1. Tb<sub>2</sub>B<sub>2</sub>C<sub>3</sub> in Cmmm: r2SCAN meta-GGA reflectivity (450 nm) 41 %, reflectivity (550 nm) 47 %, reflectivity (633 nm) 49 %, reflectivity (650 nm) 48 %
2. Ti3Zn5 in I4/mmm: r2SCAN meta-GGA reflectivity (450 nm) 49 %, reflectivity (550 nm) 54 %, reflectivity (633 nm) 54 %, reflectivity (650 nm) 54 %
3. Y<sub>2</sub>TaRu<sub>5</sub>Si<sub>2</sub> in P4/mbm: r2SCAN meta-GGA reflectivity (450 nm) 49 %, reflectivity (550 nm) 50 %, reflectivity (633 nm) 47 %, reflectivity (650 nm) 46 %
4. In12Ga3Sn in Pmmm: r2SCAN meta-GGA reflectivity (450 nm) 89 %, reflectivity (550 nm) 89 %, reflectivity (633 nm) 89 %, reflectivity (650 nm) 89 %
5. La<sub>2</sub>Ni<sub>5</sub>B<sub>4</sub> in C2/m: r2SCAN meta-GGA reflectivity (450 nm) 47 %, reflectivity (550 nm) 48 %, reflectivity (633 nm) 51 %, reflectivity (650 nm) 52 %
6. Ca2MgAu3Ge4 in P-4m2: r2SCAN meta-GGA reflectivity (450 nm) 44 %, reflectivity (550 nm) 46 %, reflectivity (633 nm) 50 %, reflectivity (650 nm) 50 %
7. RhIrGaAl in P4mm: r2SCAN meta-GGA reflectivity (450 nm) 43 %, reflectivity (550 nm) 44 %, reflectivity (633 nm) 45 %, reflectivity (650 nm) 45 %
8. Y<sub>2</sub>Rh<sub>4</sub>Zn<sub>2</sub>B in I4/mmm: r2SCAN meta-GGA reflectivity (450 nm) 53 %, reflectivity (550 nm) 50 %, reflectivity (633 nm) 53 %, reflectivity (650 nm) 53 %
9. In6GaSn in P-1: r2SCAN meta-GGA reflectivity (450 nm) 86 %, reflectivity (550 nm) 85 %, reflectivity (633 nm) 84 %, reflectivity (650 nm) 83 %
10. Sr<sub>2</sub>Pt<sub>4</sub>Zn<sub>3</sub>Sb in P-4m2: r2SCAN meta-GGA reflectivity (450 nm) 52 %, reflectivity (550 nm) 60 %, reflectivity (633 nm) 61 %, reflectivity (650 nm) 62 %
11. SrCu<sub>5</sub>Si<sub>2</sub> in Immm: r2SCAN meta-GGA reflectivity (450 nm) 37 %, reflectivity (550 nm) 54 %, reflectivity (633 nm) 66 %, reflectivity (650 nm) 67 %
12. Ti2Ag3 in P4/nmm: r2SCAN meta-GGA reflectivity (450 nm) 45 %, reflectivity (550 nm) 52 %, reflectivity (633 nm) 58 %, reflectivity (650 nm) 58 %
13. Ca<sub>12</sub>PtZn<sub>6</sub> in Im-3: r2SCAN meta-GGA reflectivity (450 nm) 58 %, reflectivity (550 nm) 64 %, reflectivity (633 nm) 69 %, reflectivity (650 nm) 70 %
14. La<sub>4</sub>GaTe<sub>2</sub>Se in P2/m: r²SCAN+rVV10 reflectivity (450 nm) 23 %, reflectivity (550 nm) 29 %, reflectivity (633 nm) 31 %, reflectivity (650 nm) 32 %
15. K<sub>2</sub>Tl(CO<sub>3</sub>)<sub>2</sub> in C2/m: r2SCAN meta-GGA reflectivity (450 nm) 11 %, reflectivity (550 nm) 8 %, reflectivity (633 nm) 28 %, reflectivity (650 nm) 29 %
16. Zr<sub>2</sub>NbIr<sub>9</sub> in P4/mmm: r2SCAN meta-GGA reflectivity (450 nm) 60 %, reflectivity (550 nm) 54 %, reflectivity (633 nm) 50 %, reflectivity (650 nm) 50 %
17. TiVMoMn in F-43m: r2SCAN meta-GGA reflectivity (450 nm) 56 %, reflectivity (550 nm) 54 %, reflectivity (633 nm) 55 %, reflectivity (650 nm) 55 %
18. Ca<sub>3</sub>Al<sub>4</sub>Si<sub>2</sub> in C2/m: r2SCAN meta-GGA reflectivity (450 nm) 43 %, reflectivity (550 nm) 46 %, reflectivity (633 nm) 45 %, reflectivity (650 nm) 45 %
19. Mg<sub>2</sub>CuIn in I4/mmm: r2SCAN meta-GGA reflectivity (450 nm) 78 %, reflectivity (550 nm) 79 %, reflectivity (633 nm) 78 %, reflectivity (650 nm) 78 %
20. MgPd<sub>4</sub>Sn<sub>2</sub> in R-3m: r2SCAN meta-GGA reflectivity (450 nm) 32 %, reflectivity (550 nm) 55 %, reflectivity (633 nm) 72 %, reflectivity (650 nm) 76 %
21. YMg<sub>14</sub>Ni in Amm2: r2SCAN meta-GGA reflectivity (450 nm) 81 %, reflectivity (550 nm) 81 %, reflectivity (633 nm) 82 %, reflectivity (650 nm) 82 %
22. Ti3Ni4Ge2Si2 in Immm: r2SCAN meta-GGA reflectivity (450 nm) 46 %, reflectivity (550 nm) 53 %, reflectivity (633 nm) 56 %, reflectivity (650 nm) 56 %
23. ScNi2IrB in P4/mmm: r2SCAN meta-GGA reflectivity (450 nm) 47 %, reflectivity (550 nm) 51 %, reflectivity (633 nm) 53 %, reflectivity (650 nm) 52 %
24. MoRh7 in Fm-3m: r2SCAN meta-GGA reflectivity (450 nm) 76 %, reflectivity (550 nm) 77 %, reflectivity (633 nm) 78 %, reflectivity (650 nm) 78 %
25. LaCuAuIn in F-43m: r2SCAN meta-GGA reflectivity (450 nm) 35 %, reflectivity (550 nm) 63 %, reflectivity (633 nm) 68 %, reflectivity (650 nm) 70 %
26. Sr4AuBi2Sb2 in C2/m: r²SCAN+rVV10 reflectivity (450 nm) 48 %, reflectivity (550 nm) 46 %, reflectivity (633 nm) 44 %, reflectivity (650 nm) 43 %
27. Ru2CuAl3 in Cmmm: r2SCAN meta-GGA reflectivity (450 nm) 41 %, reflectivity (550 nm) 48 %, reflectivity (633 nm) 52 %, reflectivity (650 nm) 53 %
28. Sr<sub>2</sub>Pd<sub>6</sub>GaAs in R-3m: r2SCAN meta-GGA reflectivity (450 nm) 50 %, reflectivity (550 nm) 50 %, reflectivity (633 nm) 49 %, reflectivity (650 nm) 49 %
29. ordered Ta<sub>2</sub>Ge<sub>0.5</sub>Si<sub>0.5</sub>C in P-6m2: r2SCAN meta-GGA reflectivity (450 nm) 47 %, reflectivity (550 nm) 58 %, reflectivity (633 nm) 55 %, reflectivity (650 nm) 55 %
30. Nb<sub>2</sub>Ru<sub>5</sub>GaB<sub>2</sub> in P4/mbm: r2SCAN meta-GGA reflectivity (450 nm) 52 %, reflectivity (550 nm) 55 %, reflectivity (633 nm) 55 %, reflectivity (650 nm) 55 %
31. VFe6Ge in P4/mmm: r2SCAN meta-GGA reflectivity (450 nm) 56 %, reflectivity (550 nm) 57 %, reflectivity (633 nm) 57 %, reflectivity (650 nm) 57 %
32. VCoRhGe in I-4m2: r2SCAN meta-GGA reflectivity (450 nm) 59 %, reflectivity (550 nm) 59 %, reflectivity (633 nm) 56 %, reflectivity (650 nm) 56 %